Calculated properties

formula & symmetry & system & functional & remark & result \\
\hline
PtF3 adsorbed on Si-terminated PtSi(011) (axes b < a < c) & - & - & RPBE//rev-vdW-DF2 & the same calculation in rev-vdW-DF2 missed its lab check; some starts fell apart, so it may be short-lived & adsorption energy (negative if bound) -4.35 eV; formation energy (against Pt(s), HF(g) and H2(g)) 0.80 eV \\
non-crystalline Ga-Zn oxide of metal composition Ga:Zn = 1:2 & - & Zn atom (bonded to 4 O; 3.72 Å from the defect) at an O vacancy (charge +2; the missing O was bonded to 4 Zn; nearest metals Zn at 2.2 Å, Zn at 2.6 Å, Zn at 3.0 Å, Ga at 3.1 Å and Zn at 3.2 Å) & r²SCAN & such values missed their lab check; a learned potential made the glass & quadrupole coupling C_Q of ⁶⁷Zn 14.9 MHz; field-gradient asymmetry η 0.39 \\
PtIn2 & Fm-3m & - & PBEsol & not checked against measurements & electron-phonon coupling constant λ 0.320; transport electron-phonon coupling constant λ_tr 0.295; logarithmic average phonon energy ω_log 10.2 meV \\
SiH3Cl adsorbed on Co/Si-terminated CoSi2(110) & - & - & rev-vdW-DF2 & this method missed its lab check; some starts fell apart, so it may be short-lived & adsorption energy (negative if bound) -0.44 eV; formation energy (against SiH4(g), HCl(g) and H2(g)) -1.19 eV \\
InGaZnO4 (amorphous, low density, 5.24 g/cm³) & - & In atom (bonded to 6 O at 2.08 to 2.28 Å), defect-free, quenched sample 2 & LAK on r2SCAN geometries & such values missed their lab check, which had only other elements; a learned potential made the glass & quadrupole coupling C_Q of ¹¹⁵In -156 MHz \\
nonpolar o-phase (Pbcn) HfO2 (011) film with 5 layers of metal ions and vacuum on both sides & - & indexed on a 4.9 × 5.7 × 5.2 Å cell, bare & one-shot HSE06 on r2SCAN+rVV10 orbitals and geometries & this method missed its lab check; it may have no barrier to the lower form; only metastable; the k-mesh can miss a band edge & ionisation energy (from the bulk band edge, mean of both faces) 7.62 eV \\
an isolated pair of neutral K and Mo atoms & - & lowest electronic state found, head-on collision, by centre-of-mass energy & scalar-relativistic PBE0 & not checked against measurements & distance of closest approach (at 1 eV) 2.327 Å; distance of closest approach (at 3 eV) 2.010 Å; distance of closest approach (at 10 eV) 1.647 Å; distance of closest approach (at 30 eV) 1.357 Å; distance of closest approach (at 100 eV) 1.052 Å; distance of closest approach (at 300 eV) 0.810 Å \\
Ga-substituted wurtzite Al0.75Sc0.25N (33.3% cation-site substitution) & - & stress-free, one quasi-random Al20Ga16Sc12N48 cell, single domain & LDA & the same calculation in r2SCAN+rVV10 missed its lab check & piezoelectric constant d33 12.8 pm/V; piezoelectric constant d31 -5.0 pm/V; piezoelectric constant d15 -3.4 pm/V; piezoelectric constant d33,f of a clamped film (along c) 7.70 pm/V \\
Rh & Fm-3m, No. 225 & Ar diffusing interstitially, at the highest saddle for diffusion in three dimensions, Ar next to 7 Rh & r²SCAN & - & vibrational energy ħω of Ar in the fixed host (lower of two modes across the path) 47 meV; vibrational energy ħω of Ar in the fixed host (higher of two modes across the path) 47 meV \\
gaseous AlI3 & - & name: aluminium triiodide & ωB97M-V//ωB97X-D3(BJ) & not checked against measurements & vertical electron affinity 0.28 eV; adiabatic electron affinity 1.70 eV; anion vertical detachment energy 2.62 eV \\
Cu at the Rh(111)/β-Si3N4(0001) coincidence interface & - & substituting for Rh 0.9 Å from the interface plane, one solute atom per 1.56 nm², matched at 25:3 surface cells, rotated by 30°, Si3N4 strained by 2% and 2% & r²SCAN & not checked against measurements; an idealized interface, with no sites tried inside the Si3N4 & segregation energy from a substitutional site in bulk Rh (negative if bound) -0.33 eV \\
first saddle point along the reaction coordinate for Ge–Si cleavage by OH⁻ in water (SiGe modeled as a Ge(SiH3)2F-SiH3 cluster) & - & 3 further explicit waters, etchant at 1 mol/L, associative path; at this point: Ge-O forms and 2 H transfers & B3LYP-D4/C-PCM & - & Ge-Si distance (bond to the leaving group) 2.401 Å; magnitude of the imaginary frequency 727 cm-1; Ge-O distance (forming bond) 2.635 Å; angle between the forming bond and the bond to the leaving group 82 degrees \\